crystal	system	method	remark	result
bare Cu(111) surface	reaction Hf(MeCp)2Me2 → Hf(MeCp)2Me* + Me* (Hf(MeCp)2Me2 = dimethylbis(methylcyclopentadienyl)hafnium), at a gas pressure of 10 Pa, in a 1.48 nm² simulation cell	transition-state theory on r2SCAN+rVV10	this method missed its lab check on sticking probabilities; the product can fall back, so it assumes a further step that takes 1 s	log10 of the net rate per site in s⁻¹ at 150 °C, for this reaction in the absence of competing ones -1.2; log10 of the net rate per site in s⁻¹ at 250 °C, for this reaction in the absence of competing ones -3.3; log10 of the net rate per site in s⁻¹ at 350 °C, for this reaction in the absence of competing ones -5.0; log10 of the net rate per site in s⁻¹ at 450 °C, for this reaction in the absence of competing ones -6.3
amorphous HfO2 surface with an OH density of 6.7 nm⁻²	reaction [C2H4S2]H* + HfCl4 → [C2H4S2]HfCl3* + HCl at a full inhibitor layer of 1,2-ethanedithiol (bound by ethanedithiol + OH* → C2H5S2* + H2O; 3.3 per nm²), less one molecule per cell,, at a gas pressure of 10 Pa, in a 1.19 nm² simulation cell	transition-state theory on HSE06-D3(BJ)//r2SCAN+rVV10	not checked against measurements; one patch of a glass that a learned potential made; with estimated vibrations	log10 of the net rate per site in s⁻¹ at 150 °C, for this reaction in the absence of competing ones -1.8; log10 of the net rate per site in s⁻¹ at 250 °C, for this reaction in the absence of competing ones 1.2; log10 of the net rate per site in s⁻¹ at 350 °C, for this reaction in the absence of competing ones 2.2